Simulation summary

| Formula | Space group | Method | Remark | net spin moment [μ_B/atom] | experimental value |
|---|---|---|---|---|---|
| ThNiP2 | P21/m | r2SCAN meta-GGA | - | 0.00 | - |
| Al2 Co2 Fe1 Ti1 | P3m1 | r2SCAN meta-GGA | - | 0.00 | - |
| La2 Mn1 Ni1 O6 | P2$_1$/c | DFT (PBE) | - | 0.50 | saturation moment per atom 0.496 μB (double perovskite, ceramic, low temperature) |
| Br1 Cs1 O3 | R3m | DFT (PBE) | - | 0.00 | - |
| As2 Be2 K1 Ni4 | P4/mmm | DFT (PBEsol) | - | 0.00 | - |
| Fe1 Ir3 Mn5 Os1 | I4$_1$md | r2SCAN meta-GGA | - | 0.00 | - |
| Ge1 La1 Sc1 | Pnma | r2SCAN meta-GGA | - | 0.61 | - |
| Ca1 Sn1 Te4 Tl2 | I-42m | HSE06 hybrid DFT | - | 0.00 | - |
| Al1 Be2 Li1 O4 | I-4 | r2SCAN meta-GGA | - | 0.00 | - |
| Be1 Ir1 Li2 O4 | P4/nmm | r2SCAN meta-GGA | - | 0.00 | - |
| Ag1 C3 K3 N3 | P-1 | DFT (PBEsol) | - | 0.00 | - |
| Fe1 Nb1 O6 Sc1 | P1 | r2SCAN+U | - | 0.00 | - |
| Tl3ScF6 | Cc | r2SCAN meta-GGA | - | 0.00 | - |
| S4I | P21/m | r2SCAN+D4 | - | 0.00 | - |
| alpha-BeSO$_4$ | - | DFT (PBE) | - | 0.00 | - |
| U4MoSi3 | I4/mcm | r2SCAN meta-GGA | - | 0.00 | - |
| Al1 La1 O3 | I4/mcm | DFT (PBE) | - | 0.00 | - |
| Ge3 Y1 | Cmmm | r2SCAN meta-GGA | - | 0.00 | - |
| Ag2 Cs2 Te4 Zr1 | C222 | r2SCAN meta-GGA | - | 0.00 | - |
| Cd1 F6 Zr1 | Fm-3m | DFT (PBE) | - | 0.00 | - |
| C1 Si3 Ta3 W2 | P6$_3$/mcm | r2SCAN meta-GGA | - | 0.00 | - |
| RbMnF4 | P21/c | r2SCAN meta-GGA | the magnetic order is undecided | 0.67 | - |
| NaPt2P | P4/nmm | r2SCAN meta-GGA | - | 0.00 | - |
| As4 La1 Rh6 | P-6m2 | r2SCAN meta-GGA | - | 0.00 | - |
| TlAgW2O8 | P-1 | r2SCAN meta-GGA | - | 0.00 | - |
| Ca3Mn2Fe3O12 | P1 | r2SCAN meta-GGA | the magnetic order is undecided | 0.10 | - |
| F6 Li2 Si1 | P31c | HSE06 hybrid DFT | - | 0.00 | - |
| zircon-type EuVO$_4$ | - | r2SCAN meta-GGA | the magnetic order is undecided | 1.00 | - |
| KNaAg3F5 | R3m | r2SCAN+U | - | 0.00 | - |
| K2 Mn3 O17 V8 | P1 | r2SCAN+U | the magnetic order is undecided | 0.00 | - |
| Al2 Cu3 Pd3 | Pn-3m | r2SCAN meta-GGA | - | 0.00 | - |
| Mg3Mo2B6 | Cmmm | r2SCAN meta-GGA | - | 0.00 | - |